Simulation summary

Task: estimate the r²SCAN result for an O atom (bonded to 3 Ga; 3.05 Å from the defect) at an O vacancy holding one H (charge +1; as H on metal; the missing O was bonded to 3 Ga; nearest metals Ga at 1.9 Å, Ga at 2.4 Å, Ga at 2.8 Å, Zn at 2.9 Å and Zn at 3.4 Å) in a-Ga-Zn-O (cation ratio Ga:Zn = 1:1) (remark: such values missed their lab check; a learned potential made the glass).
Answer: ¹⁷O NMR quadrupolar coupling parameter C_Q 5.16 MHz and electric-field-gradient (EFG) asymmetry η 0.55

Task: estimate the r²SCAN result for an O atom (bonded to 3 Ga; 3.39 Å from the defect) at an O vacancy (charge 0; the missing O was bonded to 3 Ga; nearest metals Ga at 1.6 Å, Ga at 1.6 Å, Ga at 2.7 Å, Ga at 3.1 Å and Ga at 3.6 Å) in a-Ga₂O₃ (remark: such values missed their lab check; a learned potential made the glass).
Answer: ¹⁷O NMR quadrupolar coupling parameter C_Q 6.25 MHz and electric-field-gradient (EFG) asymmetry η 0.26

Q: What does HSE06 on r²SCAN geometries give for an O atom (bonded to 2 In and 2 Zn; 3.82 Å from the defect) at interstitial H (charge -1; as a hydroxyl; nearest metals Zn at 2.4 Å, Zn at 2.4 Å, Zn at 2.4 Å, Zn at 2.4 Å and In at 2.5 Å) in a-In-Zn-O (cation ratio In:Zn = 1:2) (remark: such values missed their lab check; a learned potential made the glass; it may ionize in a larger cell; metals trap two of the electrons, and in HSE06 such forms are almost never as stable as charge +1)?
A: The ¹⁷O NMR quadrupolar coupling parameter C_Q is -2.41 MHz.

Task: estimate the LAK on r²SCAN geometries result for an O atom (bonded to 1 In, 2 Ga and 1 Zn at 1.94 to 2.12 Å) in In-Ga-Zn oxide (amorphous, 1:4:1 metal atomic ratio) (defect-free, melt-quenched sample 8) (remark: such values missed their lab check; a learned potential made the glass; the sign means little, as η is near 1).
Answer: ¹⁷O NMR quadrupolar coupling parameter C_Q 3.67 MHz

Task: estimate the r²SCAN result for an O atom (bonded to 2 In and 2 Zn; 3.38 Å from the defect) at an O vacancy with one H 3.9 Å away (charge -1; as H on metal; the missing O was bonded to 1 In, 2 Ga and 1 Zn; the metals nearest to the vacant site are Ga at 1.8 Å, In at 2.0 Å, In at 2.2 Å, Zn at 2.5 Å and In at 3.2 Å) in In-Ga-Zn oxide (amorphous, 1:2:1 metal atomic ratio) (remark: such values missed their lab check; a learned potential made the glass; the structure isn't a minimum in HSE06; metals trap two of the electrons, and in HSE06 such forms are almost never as stable as charge +1; the sign means little, as η is near 1).
Answer: ¹⁷O NMR quadrupolar coupling parameter C_Q -1.78 MHz and electric-field-gradient (EFG) asymmetry η 0.96

Task: estimate the LAK on r²SCAN geometries result for an O atom (bonded to 1 Ga and 3 Zn at 1.82 to 2.08 Å) in amorphous In-Ga-Zn oxide (In:Ga:Zn = 1:1:4) (defect-free, quenched sample 5) (remark: such values missed their lab check; a learned potential made the glass).
Answer: ¹⁷O NMR quadrupolar coupling parameter C_Q -2.48 MHz

Task: estimate the r²SCAN with semicore states result for an O atom (bonded to 1 Ga and 3 Zn at 1.83 to 2.14 Å) in a-Ga-Zn-O (cation ratio Ga:Zn = 1:5) (defect-free, melt-quenched sample 3) (remark: such values missed their lab check; a learned potential made the glass).
Answer: ¹⁷O NMR quadrupolar coupling parameter C_Q -2.56 MHz

Q: What does LAK on r²SCAN geometries give for an O atom (bonded to 1 In, 1 Ga and 1 Zn; 3.22 Å from the defect) at an O vacancy (charge +2; the missing O was bonded to 1 Ga and 3 Zn; nearest metals Zn at 2.2 Å, Zn at 2.3 Å, Zn at 2.3 Å, Ga at 2.7 Å and Zn at 3.2 Å) in In-Ga-Zn oxide (amorphous, 1:1:2 metal atomic ratio) (remark: such values missed their lab check; a learned potential made the glass)?
A: The ¹⁷O NMR quadrupolar coupling parameter C_Q is 3.37 MHz.